Within LC-ωPBE, a near-interface Si dangling-bond defect backed by one N and two C at nitrided SiO2 on 4H-SiC(11-20) (0.6 Å into the 4H-SiC from interface 2, total charge 0, reaction: Si• + H2O → Si-OH + H) (remark: one path at one site in one model; the bonds that change differ from those named; an end point may not be fully relaxed; the path dips below its start; the reactants have a lower arrangement; not checked against measurements) is found to have an initial-state energy on the reaction path, measured from the bare neutral dangling bond and isolated H2O of 0.09 eV. Within r2SCAN+rVV10, Si dangling bond back-bonded to two Si and one O near the Al2O3/Si(001) interface (0.6 Å into the Si from interface 2, the lower (001) face of Si against Al2O3, total charge 0, reaction: Si• + H2O → Si-OH + H) (remark: one path at one site in one model; the released atom ends up bonded, not free; not checked against measurements) is found to have an initial-state energy on the reaction path, measured from the bare neutral dangling bond and isolated H2O of -1.31 eV. Within LC-ωPBE, a near-interface Si dangling-bond defect (two Ge neighbors, one Si neighbor) in HfO2/SiO2/strained Si0.75Ge0.25(001) (lattice-matched in plane to Si) (0.6 Å into the Si0.75Ge0.25 from interface 4, the lower (001) face of Si0.75Ge0.25 against SiO2, total charge 0, reaction: Si• + H2O → Si-OH + H) (remark: one path at one site in one model; the released atom ends up bonded, not free; may include a change elsewhere in the stack; not checked against measurements) is found to have an initial-state energy on the reaction path, measured from the bare neutral dangling bond and isolated H2O of 0.16 eV, an apparent activation energy relative to the separated neutral dangling bond and gas-phase H2O of 1.47 eV and a final-state energy on the reaction path, measured from the unreacted neutral dangling bond and isolated H2O of -0.01 eV. Within LC-ωPBE, a Ga dangling bond (backed by two As and one O) near the interface of Al2O3 on cation-terminated In0.5Ga0.5As(001) (0.5 Å into the In0.5Ga0.5As from interface 1, the upper cation-terminated (001) face of In0.5Ga0.5As against Al2O3, total charge 0, reaction: Ga• + H2O → Ga-OH + H) (remark: one path at one site in one model; the dangling bond's spin starts on another atom; the released atom ends up bonded, not free; the reactants have a lower arrangement; not checked against measurements) is found to have an initial-state energy on the reaction path, measured from the bare neutral dangling bond and isolated H2O of -0.44 eV. Within r2SCAN, Si DB with Si_2O backbonding near the interface of HfO2/SiO2/Si(001) (0.6 Å into the Si from interface 1, the upper (001) face of Si against SiO2, total charge 0, reaction: Si• + H2O → Si-OH + H) (remark: one path at one site in one model; the released atom ends up bonded, not free; an end point may not be fully relaxed; not checked against measurements) is found to have an initial-state energy on the reaction path, measured from the bare neutral dangling bond and isolated H2O of -1.64 eV, an apparent activation energy relative to the separated neutral dangling bond and gas-phase H2O of 0.35 eV and a final-state energy on the reaction path, measured from the unreacted neutral dangling bond and isolated H2O of -0.32 eV. a Si dangling bond (backed by two Si and one O) near the interface of SiO2 on Si0.75Ge0.25(001) strained to Si (0.7 Å into the Si0.75Ge0.25 from interface 2, total charge 0, reaction: Si• + H2O → Si-OH + H) was studied in HISS (remark: one path at one site in one model; the released atom ends up bonded, not free; an end point may not be fully relaxed; the path dips below its start; not checked against measurements), where its initial-state energy on the reaction path, measured from the bare neutral dangling bond and isolated H2O equals 1.05 eV. Within LC-ωPBE, a Si•(Si₂Ge) dangling bond near the SiO2/Si0.5Ge0.5(001) interface with the Si0.5Ge0.5 held to the Si in-plane lattice (0.8 Å into the Si0.5Ge0.5 from interface 2, total charge 0, reaction: Si• + H2O → Si-OH + H) (remark: one path at one site in one model; the bonds that change differ from those named; the released atom ends up bonded, not free; an end point may not be fully relaxed; not checked against measurements) is found to have an initial-state energy on the reaction path, measured from the bare neutral dangling bond and isolated H2O of 0.34 eV, an apparent activation energy relative to the separated neutral dangling bond and gas-phase H2O of 1.45 eV and a final-state energy on the reaction path, measured from the unreacted neutral dangling bond and isolated H2O of -0.07 eV. Si dangling bond back-bonded to two Si and one O near the HfO2/Si(001) interface (0.4 Å into the Si from interface 1, the upper (001) face of Si against HfO2, total charge 0, reaction: Si• + H2O → Si-OH + H) was studied in HSE06 (remark: one path at one site in one model; the released atom ends up bonded, not free; an end point may not be fully relaxed; the path dips below its start; not checked against measurements), where its initial-state energy on the reaction path, measured from the bare neutral dangling bond and isolated H2O equals -0.13 eV.